Calculated properties

| Compound | Symmetry | System | Functional | Remark | Vacuum work function [eV] | measured |
|---|---|---|---|---|---|---|
| SrRu2As2 (strontium ruthenium arsenide) | #139 | (100) face, 4.2 Å thick film | DFT (PBEsol) | - | 4.39 | - |
| NiGe | - | (001) film, about 9 Å thick, with Si for the outermost Ge | DFT (PBE) | - | 4.36 | - |
| intermetallic Cu3Sn | - | slab model of the (0001) surface, ca. 9 Å thick, outermost tin exchanged for gold | DFT-LDA | - | 5.18 | - |
| Co2GaAs (cobalt gallium arsenide) | #4 | (001) face, 14.2 Å thick film | DFT (PBEsol) | - | 4.59 | - |
| HfSiTe | - | Br substituting for Te in a sheet, under +0.5% of biaxial strain in its plane, 1 in 8 | DFT (PBEsol) | doubtful | 4.62 | - |
| Cu3Si (copper silicide) | #139 | (100) face, 3.6 Å thick film | DFT (PBEsol) | - | 4.43 | - |
| TaN | P-62m | (10-10) surface, 15.1 Å film | DFT (PBE) | - | 3.86 | TaN (phase not stated): work function 4.3 eV (film, approximate, gate metal) |
| CsCl-type RuAl | - | (110) face, 6.4 Å thick film | DFT (PBEsol) | - | 4.80 | - |